Simulation summary

DFT-PBEsol run on K8NaLi3As4 [Imm2] finished: hole effective mass (harmonic mean over directions) = 0.685 m_e
DFT-PBEsol run on Bi2Si3O9 [P63/m], -0.75% biaxial strain in the (10-10) plane finished: hole effective mass (harmonic mean over directions) = 1.829 m_e, energy relative to the unstrained structure = 0.881 meV atom⁻¹, average of the two in-plane principal stresses (tension taken as positive) = -1.015 GPa
DFT-PBEsol run on hafnon (hafnium silicate), uniaxial [110] strain of -1.5% finished: hole effective mass (harmonic mean over directions) = 2.268 m_e, energy relative to the unstrained structure = 1.295 meV atom⁻¹, uniaxial stress (tension positive) = -2.473 GPa
DFT-PBEsol run on LaZrNbO6 [P-31c] (remark: doubtful) finished: hole effective mass (harmonic mean over directions) = 1.811 m_e
DFT-PBEsol run on Mg3Nb2O8 [C2/m] (remark: doubtful) finished: hole effective mass (harmonic mean over directions) = 2.888 m_e
optB88-vdW run on RbTl2TaSe4 [I-42m] finished: hole effective mass (harmonic mean over directions) = 0.619 m_e
r²SCAN+D3(BJ) run on ordered In0.125Ga0.875Se0.625S0.375 [P3m1], under 4.5 GPa pressure finished: hole effective mass (harmonic mean over directions) = 0.314 m_e
DFT (r2SCAN) run on potassium tellurate (K2TeO4) [I4/mmm], keeping the Rb2TeO4 lattice finished: hole effective mass (harmonic mean over directions) = 2.467 m_e, G_Hill = 30.22 GPa, Young's modulus E in the Hill approximation = 65.13 GPa, elastic stiffness constant C11 = 174.5 GPa, elastic stiffness constant C12 = 10.99 GPa
MS2 run on ordered Sc0.6In0.2Al0.2N [R3m], under 6 GPa pressure finished: hole effective mass (harmonic mean over directions) = 0.613 m_e
GFN1-xTB (tight binding) run on 21R-silicon carbide [R3m] finished: hole effective mass (harmonic mean over directions) = 0.885 m_e [lab value: SiC (α, P63mc): hole mass = 1 m_e (weighted average)]
DFT-PBEsol run on Al4ZrGeO10 [Amm2] finished: hole effective mass (harmonic mean over directions) = 1.280 m_e
optB88-vdW run on titanium dioxide (TiO2) [Ama2], keeping the GeO2 lattice finished: hole effective mass (harmonic mean over directions) = 2.463 m_e [lab value: unstrained TiO2 (anatase, I41/amd): hole mass = 0.8 m_e (298 K)]
DFT (r2SCAN) run on Rb2Pt3S4 [Fmmm], -3% biaxial strain in the (001) plane (remark: doubtful) finished: hole effective mass (harmonic mean over directions) = 1.713 m_e
DFT (LDA) run on C14H24Pb2 [C2/m] (remark: doubtful) finished: hole effective mass (harmonic mean over directions) = 3.550 m_e
DFT (r2SCAN) run on silver telluride (Ag2Te) [Cmcm] finished: hole effective mass (harmonic mean over directions) = 0.293 m_e, G_Hill = 10.39 GPa, Young's modulus E in the Hill approximation = 27.80 GPa, S-wave velocity of the polycrystalline material = 1.208 km/s, θD from the mean sound velocity = 135.1 K [lab value: Ag2Te (α, monoclinic, P21/c): Debye temperature = 150 K (80 K); Ag2Te (β, Fm-3m): hole mass = 1.5 m_e]
DFT (r2SCAN) run on C10H6Cl2N2S2 [P-1], at 3 GPa finished: hole effective mass (harmonic mean over directions) = 3.972 m_e
DFT-PBEsol run on Zn3Ga2Se6 [R3], ε_biax = -1% in the (10-10) plane finished: hole effective mass (harmonic mean over directions) = 0.711 m_e, energy relative to the unstrained structure = 1.524 meV atom⁻¹, average of the two in-plane principal stresses (tension taken as positive) = -0.940 GPa
DFT-PBEsol run on CrInO4 [P-3m1], keeping the MoInO4 lattice (remark: doubtful) finished: hole effective mass (harmonic mean over directions) = 4.421 m_e
DFT (r2SCAN) run on InNbO4 [P2/c], +1.6% uniaxial strain along [100], other dimensions held finished: hole effective mass (harmonic mean over directions) = 1.971 m_e, energy relative to the unstrained structure = 2.234 meV atom⁻¹, uniaxial stress (tension positive) = 4.216 GPa
DFT-PBEsol run on LiCdBN2 [I-4m2] finished: hole effective mass (harmonic mean over directions) = 0.889 m_e, G_Hill = 19.17 GPa, Young's modulus E in the Hill approximation = 53.36 GPa, elastic stiffness constant C11 = 107.6 GPa, elastic stiffness constant C12 = 54.57 GPa
N12 run on RbKSe5 [Cm] finished: hole effective mass (harmonic mean over directions) = 0.543 m_e
DFT (r2SCAN) run on LaInS2 [R-3m], ε_biax = +3% in the (0001) plane finished: hole effective mass (harmonic mean over directions) = 0.386 m_e, energy relative to the unstrained structure = 11.54 meV atom⁻¹, average of the two in-plane principal stresses (tension taken as positive) = 2.106 GPa
r²SCAN+rVV10 run on Sr2ZrSnO6 [Pmm2] (remark: doubtful) finished: hole effective mass (harmonic mean over directions) = 1.198 m_e
DFT-PBEsol run on MgSnP2O8 [C2/m], -1% biaxial strain in the (010) plane (remark: doubtful) finished: hole effective mass (harmonic mean over directions) = 1.948 m_e
r²SCAN+SOC run on Na3VTe4 [P-43m] (remark: doubtful) finished: hole effective mass (harmonic mean over directions) = 2.956 m_e
r²SCAN+rVV10 run on ordered MoTe1.25S0.75 [Cm] finished: hole effective mass (harmonic mean over directions) = 2.174 m_e
DFT-PBEsol run on AlSn2NbO6 [Amm2] finished: hole effective mass (harmonic mean over directions) = 0.478 m_e
GFN1-xTB (tight binding) run on Ag4CuCl5 [R3m], ε_biax = +1.6% in the (0001) plane (remark: doubtful) finished: hole effective mass (harmonic mean over directions) = 8.285 m_e
DFT-PBEsol run on K2PbMo2O8 [R-3m] finished: hole effective mass (harmonic mean over directions) = 0.981 m_e
MS1 run on ordered Ca0.5Sr0.5S0.5Te0.5 [R3m] finished: hole effective mass (harmonic mean over directions) = 0.474 m_e
DFT-PBEsol run on Sr4MgO5 [I4/m] finished: hole effective mass (harmonic mean over directions) = 0.865 m_e, G_Hill = 61.39 GPa, Young's modulus E in the Hill approximation = 152.3 GPa, elastic stiffness constant C11 = 186.3 GPa, elastic stiffness constant C12 = 59.99 GPa
mTASK run on C2N2S [Cmce], keeping the C2N2Se lattice finished: hole effective mass (harmonic mean over directions) = 2.516 m_e